Calculated properties

Calculations on an In atom (neighbours O at 2.05, 2.13, 2.13, 2.22 and 2.29 Å; nearest metal Ga at 3.27 Å; 2.25 Å from the defect) at an O vacancy (charge +1; the missing O was bonded to 4 In; nearest metals In at 2.2 Å, In at 2.3 Å, In at 2.3 Å, In at 2.4 Å and In at 3.6 Å) in amorphous In-Ga-O with In:Ga = 3:1 with HSE06 on r2SCAN geometries (remark: not checked against measurements; a learned potential made the glass; it may ionize in a larger cell; this method's Ga and In couplings were 30 to 70% too small in two measured radicals; the isotropic part lacks core polarization; this form is never the stable one in HSE06) yield a Fermi contact term for ¹¹⁵In of 580 MHz, a principal value of A(¹¹⁵In) with the smallest magnitude of 559 MHz, an intermediate-magnitude principal value of the ¹¹⁵In hyperfine tensor of 561 MHz and a principal value of A(¹¹⁵In) with the largest magnitude of 621 MHz.
Calculations on the gas-phase dissociative electron attachment e⁻ + InMe(OiPr) → In(OiPr) + CH3⁻ with PBE0-D3(BJ)//ωB97X-D3(BJ) (remark: not checked against measurements) yield a thermochemical threshold at 0 K of 0.76 eV.
Calculations on O interstitial in amorphous In-Ga-Zn-O (In:Ga:Zn = 1:2:1) (peroxide configuration when the defect charge is 0, one O coordinated by two Ga (1.91, 2.11 Å), the other by Ga (1.95 Å) and Zn (2.03 Å)) with DD-PBE0 (remark: a learned potential made the glass; not checked against measurements, and a related check on crystals missed; a single hole may be bound too weakly; one site in one model; includes a lasting rearrangement of the glass) yield an effective electron correlation energy (U) of -1.15 eV.
With RPBE//rev-vdW-DF2, we obtain for dissociation of adsorbed O2 into 2 adsorbed O atoms on Ni(111) (remark: it probably has a faster way to split) an E_a from the adsorbed reactant of 0.07 eV and a transition-state level on the energy profile, with the gas-phase reactant as zero of -0.84 eV.